Simulation summary

Q: What does r²SCAN with HSE06 band edges give for a La atom occupying a Sr lattice site in SrGa2O4 [#14] (lattice site 4e (0.46, 0.74, 0.15), growth environment where the defect forms most readily)?
A: The E_form (EF at midgap) is -0.94 eV.

Task: estimate the r²SCAN+rVV10 with HSE06 band edges result for a F atom occupying a Te lattice site in Cd2ZnTe3 [#9] (4a position (0.14, 0.08, 0.38), optimal growth conditions for forming this defect).
Answer: E_form (EF at midgap) 1.57 eV